Hf(CH3NCH2)/HfN(100) with mixed Hf/N termination | rev-vdW-DF2 (remark: the program warned about an electronic state) | d_Hf–N of the adsorbed species: 2.18 angstrom | d_C–N of the adsorbed species: 1.46 angstrom